With BEEF-vdW, we obtain for a neutral platinum-site vacancy (site 1 of 4) in WPt9Cu2 (No. 123) (48-atom cell, μi = μi(pure element)) (remark: doubtful: it includes the strain energy of another functional's geometry) an E_form of 0.91 eV.

With LDA, we obtain for a neutral cobalt-site vacancy (16-fold site) in ZrCo5 (No. 216) (in the cobalt-rich limit, using a cell of 24 atoms) (remark: doubtful: it includes the strain energy of another functional's geometry) an E_form of 2.10 eV.

Calculations on a neutral Pt vacancy in Fe5Co7Pt2 (C2/m) (28-atom cell, from the pure elements) with r²SCAN yield an E_form of 2.19 eV.

With PBEsol, we obtain for a neutral phosphorus-on-bismuth antisite defect in Sc2PBi (No. 160) (28-atom cell, μi = μi(pure element)) an E_form of -0.09 eV.

Calculations on a neutral nickel-on-scandium antisite defect (6-fold site) in Sc3Ni4P4 (No. 12) (33-atom cell, μi = μi(pure element)) with MACE-MPA-0 (machine-learned potential) yield an E_form of 3.49 eV.

With optB88-vdW, we obtain for a neutral magnesium-site vacancy (next to 2 Ag, 9 Mg and 3 Rh) in Mg3RhAg (No. 63) (30-atom cell, μi = μi(pure element)) (remark: doubtful: it includes the strain energy of another functional's geometry) an E_form of 1.35 eV.

With r²SCAN, we obtain for a neutral P vacancy in Ga4PAs2Sb (Amm2) (32-atom cell, from the pure elements) an E_form of 3.76 eV.

Calculations on a neutral selenium-site vacancy (next to 1 Ta and 2 W) in TaW2S4Se2 (No. 8) (27-atom cell, μi = μi(pure element)) with HSE06+D3(BJ) (remark: doubtful: it includes the strain energy of another functional's geometry) yield an E_form of 3.70 eV.

Calculations on a neutral cadmium self-interstitial in Cd7ZnS5Se3 (No. 156) (48-atom cell, μi = μi(pure element)) with HSE06 (remark: doubtful: it includes the strain energy of another functional's geometry) yield an E_form of 2.43 eV.

Calculations on a neutral C interstitial in Mg5Y (R32) (24-atom cell, Mg-rich) with r²SCAN yield an E_form of 0.36 eV.

Calculations on a neutral platinum-on-yttrium antisite defect in YRhPtSi2 (No. 129) (40-atom cell, μi = μi(pure element)) with r²SCAN yield an E_form of 3.98 eV.

With PBEsol, we obtain for a neutral strontium-site vacancy in Sr2TiGaO6 (No. 225) (30-atom cell, μi = μi(pure element)) an E_form of 9.45 eV.

With rev-vdW-DF2, we obtain for a neutral Mo vacancy (next to 3 S and 3 Se) in WMo3S4Se4 (P-6m2) (36-atom cell, from the pure elements) an E_form of 5.54 eV.

With PBEsol, we obtain for a neutral iron-site vacancy (next to 2 Fe, 8 Ni and 2 Pt) in Fe3PtNi4 (No. 139) (32-atom cell, μi = μi(pure element)) an E_form of 1.59 eV.

With r²SCAN, we obtain for a neutral nickel-site vacancy (11-fold site) in Fe2Ni7 (No. 189) (in the nickel-rich limit, using a cell of 27 atoms) an E_form of 1.53 eV.

Calculations on a neutral indium-on-gallium antisite defect (site 6 of 6) in InGa6AlSb8 (No. 1) (32-atom cell, μi = μi(pure element)) with HSE06 (remark: doubtful: it includes the strain energy of another functional's geometry) yield an E_form of 0.09 eV.

With PET-MAD-S 1.6 (machine-learned potential), we obtain for a neutral Rh vacancy in Hf3Rh2NiGa3 (P31m) (27-atom cell, from the pure elements) an E_form of 2.53 eV.

With r²SCAN, we obtain for neutral hydrogen at an interstitial site in Hf4SnGe (No. 124) (24-atom cell, μi = μi(pure element)) an E_form of -0.96 eV.

Calculations on a neutral nickel-site vacancy (site 2 of 4) in MgY3Ni8 (No. 8) (36-atom cell, μi = μi(pure element)) with r²SCAN yield an E_form of 1.96 eV.

With HSE06, we obtain for a neutral indium-on-titanium antisite defect (6-fold site) in Ti3InN2 (No. 194) (48-atom cell, μi = μi(pure element)) (remark: doubtful: it includes the strain energy of another functional's geometry) an E_form of 6.85 eV.

With vdW-DF-C09, we obtain for a neutral titanium self-interstitial in Hf2TiGeO8 (No. 3) (36-atom cell, μi = μi(pure element)) (remark: doubtful: it includes the strain energy of another functional's geometry) an E_form of 0.43 eV.

With HSE06, we obtain for a neutral nitrogen-site vacancy (site 2 of 3) in Ga6N3P2As (No. 6) (24-atom cell, μi = μi(pure element)) (remark: doubtful: it includes the strain energy of another functional's geometry) an E_form of 2.42 eV.

Calculations on a neutral cadmium-site vacancy (site 5 of 5) in Cd5ZnS5Te (No. 156) (36-atom cell, μi = μi(pure element)) with r2SCAN+D4 yield an E_form of 1.77 eV.

Calculations on a neutral calcium-site vacancy (site 2 of 2) in Ca2MnTaO6 (No. 11) (40-atom cell, μi = μi(pure element)) with r2SCAN+rVV10 (remark: doubtful: it includes the strain energy of another functional's geometry) yield an E_form of 7.04 eV.